Calculated properties

transition-state theory on ωB97M-V//r2SCAN+rVV10 run on a-SiO2 slab with 4.1 surface OH per nm², reaction O-H* + ZrCl4 → O-ZrCl3* + HCl, at a gas pressure of 10 Pa, in a 1.45 nm² simulation cell (remark: not checked against measurements; one patch of a glass that a learned potential made; the slab has a lower form) finished: Arrhenius activation energy for desorption of the gaseous product at 250 °C = 0.40 eV, 250 °C desorption rate constant of the gaseous product, as log10(k/s⁻¹) = 11.7
transition-state theory on ωB97M-V//r2SCAN+rVV10 run on amorphous Si3N4 with 4.3 NH2 and 4.3 NH per 100 Å² of surface, reaction N-H* + Ru(EtCp)(dmpd) → N-Ru(EtCp)* + Hdmpd (Ru(EtCp)(dmpd) = (2,4-dimethylpentadienyl)(ethylcyclopentadienyl)ruthenium), at a gas pressure of 10 Pa, in a 1.16 nm² simulation cell (remark: not checked against measurements; its edge-sharing tetrahedra may be unusually reactive; one patch of a glass that a learned potential made; the slab has a lower form) finished: Arrhenius activation energy for desorption of the gaseous product at 250 °C = 1.67 eV, 250 °C desorption rate constant of the gaseous product, as log10(k/s⁻¹) = 4.0
transition-state theory on ωB97M-V//r2SCAN+rVV10 run on a-HfO2 slab with 6.7 surface OH per nm², reaction O-H* + Hf(MeCp)2Me2 → O-Hf(MeCp)2Me* + CH4 (Hf(MeCp)2Me2 = dimethylbis(methylcyclopentadienyl)hafnium) at a full inhibitor layer of (dimethylamino)trimethylsilane (bound by SiMe3(NMe2) + H* → SiC3H9* + C2H7N; 2.5 per nm²), at a gas pressure of 10 Pa, in a 1.19 nm² simulation cell (remark: not checked against measurements; a surface atom is drawn up, over an unknown barrier; one patch of a glass that a learned potential made; with estimated vibrations) finished: Arrhenius activation energy for desorption of the gaseous product at 250 °C = 0.15 eV, 250 °C desorption rate constant of the gaseous product, as log10(k/s⁻¹) = 11.5
transition-state theory on optB88-vdW//r2SCAN+rVV10 run on clean Mo(110) surface, reaction C5H7N2* + H2 → IMe + H* at a full inhibitor layer of 1,3-dimethylimidazol-2-ylidene (bound by IMe → C5H7N2* + ½ H2; 2.6 per nm²), at a gas pressure of 10 Pa, in a 1.54 nm² simulation cell (remark: r2SCAN+rVV10 missed its lab check on layers' densities and losses) finished: Arrhenius activation energy for desorption of the gaseous product at 250 °C = 2.62 eV, 250 °C desorption rate constant of the gaseous product, as log10(k/s⁻¹) = -5.7
transition-state theory on ωB97M-V//r2SCAN+rVV10 run on a-Ta2O5 slab with 4.7 surface OH per nm², reaction O-H* + MoF6 → O-MoF5* + HF, at a gas pressure of 10 Pa, in a 1.27 nm² simulation cell (remark: not checked against measurements; one patch of a glass that a learned potential made; other bonds change too; the slab has a lower form) finished: Arrhenius activation energy for desorption of the gaseous product at 250 °C = 0.39 eV, 250 °C desorption rate constant of the gaseous product, as log10(k/s⁻¹) = 11.8
transition-state theory on r2SCAN+rVV10 run on bare TiN(100), reaction [C4H3S]* + Ru(tmm)(CO)3 → [C4H3S]Ru(tmm)(CO)2* + CO (Ru(tmm)(CO)3 = tricarbonyl(trimethylenemethane)ruthenium) at a full inhibitor layer of thiophene (bound by thiophene → C4H3S* + ½ H2; 3.9 per nm²), less one molecule per cell,, 1.78 nm² cell, gas at 10 Pa (remark: not checked against measurements; other bonds change too; with estimated vibrations) finished: Arrhenius activation energy for desorption of the gaseous product at 250 °C = 0.45 eV, log10 of the prefactor of desorption of the gaseous product in s⁻¹ at 250 °C = 13.9, 250 °C desorption rate constant of the gaseous product, as log10(k/s⁻¹) = 9.6
transition-state theory on ωB97M-V//r2SCAN+rVV10 run on a-Al2O3 slab with 7.2 surface OH per nm², reaction CH3S* + H* → MeSH at a full inhibitor layer of methanethiol (bound by MeSH + OH* → CH3S* + H2O; 4.5 per nm²), surface cell area 1.11 nm² (remark: r2SCAN+rVV10 missed its lab check on layers' densities and losses; one patch of a glass that a learned potential made; the slab has a lower form; with estimated vibrations) finished: Arrhenius activation energy for desorption of the gaseous product at 250 °C = 0.98 eV, 250 °C desorption rate constant of the gaseous product, as log10(k/s⁻¹) = 7.5